Calculated properties

According to vdW-DF-C09, MnCuNaSe2 (P3m1) (remark: doubtful: it includes the strain energy of another functional's geometry) has a ΔH_f of -0.44 eV atom⁻¹.

According to PET-OMat-S (machine-learned potential), SnMg2SrGe (I4mm) ((1,1) superlattice) has a ΔH_f of -0.44 eV atom⁻¹.

According to r2SCAN, Mg2C3 (C2/m) has a ΔH_f of 0.03 eV atom⁻¹. In the lab, Mg2C3 (Pnnm) shows a formation enthalpy of 79.5 kJ/mol, or 0.165 eV/atom (298 K).

At the PET-OMAD-S (machine-learned potential) level, LiAuSe (Cmcm) shows a ΔH_f of -0.57 eV atom⁻¹.

According to HSE06, post-perovskite MgGeO3 has a ΔH_f of -2.11 eV atom⁻¹. In the lab, MgGeO3 (phase not stated) shows a formation enthalpy of -1208.3 kJ/mol (298 K).

At the PBEsol level, PtPdZrGe2 (I-4m2) shows a ΔH_f of -0.61 eV atom⁻¹.

At the MACE-MPA-0 (machine-learned potential) level, YNi2B2C (I4/mmm) shows a ΔH_f of -0.54 eV atom⁻¹.

According to r2SCAN, CdZnCu2Ni2Y2 (Pc) ((2,2) superlattice) has a ΔH_f of -0.25 eV atom⁻¹.